Simulation summary

When NbVMo2 (space group No. 225) is calculated with WC, the density of states within about 0.2 eV of the Fermi energy is 0.678 states/eV per atom and the mean Fermi speed is 6.734 10⁵ m/s.

When the (110) surface of VIr2Zn (space group P4/mmm) (5.9 Å film) is calculated with HSE06 hybrid DFT (remark: doubtful), the density of states within about 0.2 eV of the Fermi energy is 0.565 states/eV per atom.

When ErNiAl(10-10) surface (space group No. 189) (6.0 Å thick film) is calculated with DFT (PBEsol), the density of states within about 0.2 eV of the Fermi energy is 2.627 states/eV per atom, the electron spin polarization in an energy window around E_F is -75.59 % and the maximum local spin moment is 2.584 Bohr magnetons.

We ran v2-sregTM on the (110) surface of HfMnIr2 (space group Fm-3m) (4.4 Å film) and found that its density of states within about 0.2 eV of the Fermi energy is 0.744 states/eV per atom, its electron spin polarization in an energy window around E_F is 22.35 % and its maximum local spin moment is 3.853 Bohr magnetons.